| compound | symmetry | functional | result |
|---|---|---|---|
| Nb6BiSb (niobium bismuth antimonide) | Pm-3, #200 | r2SCAN | occupation n_4d per Nb atom 4.4; centre of gravity of the occupied Nb 4d states with respect to the Fermi energy -1.88 eV; occupation n_6s per Bi atom 1.4; centre of gravity of the occupied Bi 6s states with respect to the Fermi energy -12.20 eV; occupation n_6p per Bi atom 3.3; centre of gravity of the occupied Bi 6p states with respect to the Fermi energy -4.16 eV |
| Ba2ThTiS6 (barium thorium titanium sulfide) | C2/m, #12 | r2SCAN+rVV10 | occupation n_5p per Ba atom 6.0; centroid of the occupied Ba 5p PDOS (E_VBM = 0) -12.28 eV; occupation n_6d per Th atom 2.5; occupation n_5f per Th atom 0.7; centroid of the occupied Th 5f PDOS (E_VBM = 0) -1.36 eV; occupation n_3d per Ti atom 2.5 |
| YRhSn intermetallic | P-62m, #189 | r2SCAN | occupation n_4d per Y atom 2.0; centre of gravity of the occupied Y 4d states with respect to the Fermi energy -2.30 eV; occupation n_4d per Rh atom 8.5; centre of gravity of the occupied Rh 4d states with respect to the Fermi energy -2.25 eV; occupation n_5s per Sn atom 1.3; centre of gravity of the occupied Sn 5s states with respect to the Fermi energy -7.76 eV |
| SrBi2Sb | P4/mmm | r2SCAN+rVV10 | occupation n_6s per Bi atom 1.9; centre of gravity of the occupied Bi 6s states with respect to the Fermi energy -10.89 eV; occupation n_6p per Bi atom 3.4; centre of gravity of the occupied Bi 6p states with respect to the Fermi energy -2.59 eV; occupation n_5s per Sb atom 1.9; centre of gravity of the occupied Sb 5s states with respect to the Fermi energy -8.94 eV |
| BiReO4 (bismuth rhenium oxide) | Cmcm, #63 | r2SCAN | occupation n_2p per O atom 4.8; centre of gravity of the occupied O 2p states with respect to the Fermi energy -5.65 eV |
| AuNb2Te4 (gold niobium telluride) | P3m1, #156 | r2SCAN+rVV10 | occupation n_5d per Au atom 9.7; centre of gravity of the occupied Au 5d states with respect to the Fermi energy -4.24 eV; occupation n_4d per Nb atom 4.4; centre of gravity of the occupied Nb 4d states with respect to the Fermi energy -2.17 eV; occupation n_5s per Te atom 1.7; centre of gravity of the occupied Te 5s states with respect to the Fermi energy -11.51 eV |
| C6H26As2Mn3N8S6 | P-1, #2 | r2SCAN+rVV10 | occupation n_3d per Mn atom 5.3; centroid of the occupied Mn 3d PDOS (E_VBM = 0) -2.69 eV; occupation n_2p per C atom 2.7; centroid of the occupied C 2p PDOS (E_VBM = 0) -7.10 eV; occupation n_4s per As atom 1.7; centroid of the occupied As 4s PDOS (E_VBM = 0) -11.48 eV |
| Gd2RhGa4Ge2 (gadolinium rhodium gallium germanide) | I4/mmm, #139 | r2SCAN | occupation n_4s per Ga atom 1.0; centre of gravity of the occupied Ga 4s states with respect to the Fermi energy -6.83 eV; occupation n_4p per Ga atom 1.9; centre of gravity of the occupied Ga 4p states with respect to the Fermi energy -3.96 eV; occupation n_4s per Ge atom 1.3; centre of gravity of the occupied Ge 4s states with respect to the Fermi energy -8.43 eV |
| CuCo3Pd2Se8 (copper cobalt palladium selenide) | R3m, #160 | r2SCAN | occupation n_3d per Cu atom 9.7; centre of gravity of the occupied Cu 3d states with respect to the Fermi energy -2.66 eV; occupation n_3d per Co atom 7.7; centre of gravity of the occupied Co 3d states with respect to the Fermi energy -1.80 eV; occupation n_4d per Pd atom 8.9; centre of gravity of the occupied Pd 4d states with respect to the Fermi energy -3.33 eV |
| MgPdSn | F-43m | r2SCAN | occupation n_4d per Pd atom 9.5; centre of gravity of the occupied Pd 4d states with respect to the Fermi energy -3.45 eV; occupation n_5s per Sn atom 1.6; centre of gravity of the occupied Sn 5s states with respect to the Fermi energy -7.38 eV; occupation n_5p per Sn atom 3.2; centre of gravity of the occupied Sn 5p states with respect to the Fermi energy -2.66 eV |
| Ba2Bi2O2S3 | C2/m, #12 | r2SCAN+rVV10 | occupation n_2p per O atom 5.2; centroid of the occupied O 2p PDOS (E_VBM = 0) -2.44 eV; occupation n_3p per S atom 5.0; centroid of the occupied S 3p PDOS (E_VBM = 0) -1.84 eV |
| Pb3(B3O7)(NO3) | Pnma, #62 | r2SCAN | occupation n_6s per Pb atom 1.8; centroid of the occupied Pb 6s PDOS (E_VBM = 0) -5.24 eV; occupation n_6p per Pb atom 1.0; centroid of the occupied Pb 6p PDOS (E_VBM = 0) -2.54 eV; occupation n_2p per B atom 1.1; centroid of the occupied B 2p PDOS (E_VBM = 0) -5.15 eV |
| AgGaGeTe4 | I-4 | r2SCAN+rVV10 | occupation n_4d per Ag atom 9.9; centroid of the occupied Ag 4d PDOS (E_VBM = 0) -3.89 eV; occupation n_4s per Ga atom 1.2; centroid of the occupied Ga 4s PDOS (E_VBM = 0) -7.09 eV; occupation n_4p per Ga atom 1.9; occupation n_4s per Ge atom 1.4 |
| LaY5In6 intermetallic | Immm, #71 | r2SCAN | occupation n_5d per La atom 2.4; centre of gravity of the occupied La 5d states with respect to the Fermi energy -1.98 eV; occupation n_4f per La atom 0.1; centre of gravity of the occupied La 4f states with respect to the Fermi energy -1.14 eV; occupation n_4d per Y atom 2.1; centre of gravity of the occupied Y 4d states with respect to the Fermi energy -2.00 eV |
| C2H8AgAsF6N2 | Pnma | r2SCAN+rVV10 | occupation n_2p per F atom 5.4; centroid of the occupied F 2p PDOS (E_VBM = 0) -5.38 eV |
| Ca2ZnF6 (calcium zinc fluoride) | P2_1/c, #14 | r2SCAN | occupation n_3d per Zn atom 10; centroid of the occupied Zn 3d PDOS (E_VBM = 0) -2.72 eV; occupation n_2p per F atom 5.8; centroid of the occupied F 2p PDOS (E_VBM = 0) -2.18 eV |
| C14H8Cl2O2 | P2/c, #13 | r2SCAN+rVV10 | occupation n_3p per Cl atom 5.1; centroid of the occupied Cl 3p PDOS (E_VBM = 0) -3.30 eV |
| CsRb2BiBr6 (cesium rubidium bismuth bromide) | P2_1/c, #14 | r2SCAN+rVV10 | occupation n_5p per Cs atom 6.0; centroid of the occupied Cs 5p PDOS (E_VBM = 0) -6.82 eV; occupation n_4p per Rb atom 6.0; centroid of the occupied Rb 4p PDOS (E_VBM = 0) -9.29 eV; occupation n_6s per Bi atom 2.0; centroid of the occupied Bi 6s PDOS (E_VBM = 0) -9.09 eV |
| KPdF4 (potassium palladium fluoride) | Cmcm, #63 | r2SCAN | occupation n_3p per K atom 6.0; centroid of the occupied K 3p PDOS (E_VBM = 0) -11.42 eV; occupation n_4d per Pd atom 7.9; centroid of the occupied Pd 4d PDOS (E_VBM = 0) -3.11 eV; occupation n_2p per F atom 5.6; centroid of the occupied F 2p PDOS (E_VBM = 0) -4.00 eV |
| Ta3Ru4Zn intermetallic | P4/mmm, #123 | r2SCAN | occupation n_5d per Ta atom 3.8; centre of gravity of the occupied Ta 5d states with respect to the Fermi energy -3.87 eV; occupation n_4d per Ru atom 7.4; centre of gravity of the occupied Ru 4d states with respect to the Fermi energy -3.56 eV; occupation n_3d per Zn atom 10; centre of gravity of the occupied Zn 3d states with respect to the Fermi energy -7.63 eV |
| CoRhSe4 (cobalt rhodium selenide) | P2_1/c, #14 | r2SCAN | occupation n_3d per Co atom 7.8; centre of gravity of the occupied Co 3d states with respect to the Fermi energy -2.12 eV; occupation n_4d per Rh atom 8.0; centre of gravity of the occupied Rh 4d states with respect to the Fermi energy -3.56 eV; occupation n_4p per Se atom 4.3; centre of gravity of the occupied Se 4p states with respect to the Fermi energy -4.82 eV |
| CsBe2(HPO4)(PO4) | P-1 | r2SCAN | occupation n_2p per O atom 5.0; centroid of the occupied O 2p PDOS (E_VBM = 0) -3.02 eV |
| Nb3VSe6 | P6322 | r2SCAN | occupation n_4d per Nb atom 4.2; centre of gravity of the occupied Nb 4d states with respect to the Fermi energy -3.05 eV; occupation n_3d per V atom 3.8; centre of gravity of the occupied V 3d states with respect to the Fermi energy -2.28 eV; occupation n_4p per Se atom 4.4; centre of gravity of the occupied Se 4p states with respect to the Fermi energy -4.06 eV |
| Ca8Bi5At | I-4, #82 | r2SCAN+rVV10 | occupation n_6s per Bi atom 1.8; centroid of the occupied Bi 6s PDOS (E_VBM = 0) -10.20 eV; occupation n_6p per Bi atom 4.9; centroid of the occupied Bi 6p PDOS (E_VBM = 0) -1.62 eV; occupation n_6p per At atom 5.6; centroid of the occupied At 6p PDOS (E_VBM = 0) -4.68 eV |